{"formula": "rhombohedral Pt3Se4S2", "sg": "R3, #146", "xc": "r2SCAN+D3(BJ)-ATM", "remark": "doubtful: it relaxed to a cell whose proportions differ from the given one's by over 8%", "theoretical band gap [eV]": 0.33}
{"formula": "monoclinic GeSi4", "sg": "C2/m, #12", "xc": "DFT-PBE", "theoretical band gap [eV]": 0.60, "experimental value": "Si0.8Ge0.2 (alloy, amorphous): optical gap = 1.62 eV (film, hydrogenated (a-Si1-xGex:H), glow discharge)"}
{"formula": "orthorhombic ZrTiN2I2", "sg": "Pmm2, #25", "xc": "DFT (LDA)", "theoretical band gap [eV]": 0.32}
{"formula": "Li2HCl", "sg": "R-3m", "case": "(11-20) surface, 5.0 Å film", "xc": "DFT-r2SCAN", "theoretical band gap [eV]": 4.01}
{"formula": "orthorhombic SiGe", "sg": "Imm2, #44", "xc": "DFT-HSE06", "theoretical band gap [eV]": 0.78, "experimental value": "Si0.5Ge0.5 (alloy, amorphous): optical gap = 1.43 eV (film, hydrogenated a-Si,Ge:H, about 50 at.% Ge, magnetron sputtered, Tauc plot)"}
{"formula": "rhombohedral CsSbF6", "sg": "R-3, #148", "case": "(11-20) slab, 3.8 Å slab", "xc": "HSE06@PBE", "theoretical band gap [eV]": 8.09}
{"formula": "W2S3Se", "sg": "Cm", "xc": "DFT-PBE", "theoretical band gap [eV]": 0.88}
{"formula": "monoclinic PtNi3", "sg": "C2/m, #12", "xc": "DFT-PBE", "theoretical band gap [eV]": 0.00}
{"formula": "tetragonal LiAlO2", "sg": "P4_12_12, #92", "case": "(001) slab, 6.3 Å slab", "xc": "HSE06@PBE", "theoretical band gap [eV]": 5.47}
{"formula": "orthorhombic ScVGe4", "sg": "F222, #22", "case": "(110) slab, 6.6 Å slab", "xc": "DFT-PBE", "theoretical band gap [eV]": 0.00}
{"formula": "orthorhombic NbMo2", "sg": "Fmmm, #69", "case": "(010) slab, 9.0 Å slab", "xc": "DFT-r2SCAN", "theoretical band gap [eV]": 0.00}
{"formula": "tetragonal PtO", "case": "(101) slab, 10.7 Å slab", "xc": "DFT-HSE06", "theoretical band gap [eV]": 0.00, "experimental value": "PtO (phase not stated): band gap = 1.3 eV (anodic passive film on the metal)"}
{"formula": "rhombohedral ScLa2FeO6", "sg": "R-3, #148", "xc": "AM05+U", "remark": "not the ground state", "theoretical band gap [eV]": 2.12}
{"formula": "anti-NiAs-type NbN", "case": "(11-20) slab, 4.4 Å slab", "xc": "DFT-PBEsol", "theoretical band gap [eV]": 0.00, "experimental value": "bulk NbN (phase not stated): band gap = 0 eV (a metal, no gap)"}
{"formula": "rhombohedral GeTiO3", "sg": "R-3, #148", "case": "ultrathin sheet, 2 monolayers", "xc": "r2SCAN+rVV10", "remark": "doubtful: the cells may differ in a second way, such as a distortion that only some of them made, so their differences needn't come from the stated change", "theoretical band gap [eV]": 1.41}
{"formula": "tetragonal HfTiSiGeO8", "sg": "I-4m2, #119", "xc": "DFT-r2SCAN", "theoretical band gap [eV]": 3.05}